Computed values

With transition-state theory on rev-vdW-DF2//r2SCAN+rVV10, we obtain for H2 adsorbed on a full inhibitor layer of hexamethyldisilazane (bound by SiMe3(NHSiMe3) + H* → SiC3H9* + SiC3H11N; 0.7 per nm²) on methylated a-SiO2 slab modeling SiOCH, bearing 2.8 Si-CH3 groups and 1.4 OH groups per nm² (1.45 nm² supercell, gas pressure 10 Pa) (remark: r2SCAN+rVV10 missed its lab check on layers' densities and losses; one patch of a glass that a learned potential made; the slab may have a lower form) a log10 of the equilibrium site occupancy (fraction of sites) by the intact molecule at 250 °C, neglecting reactions of -7.8.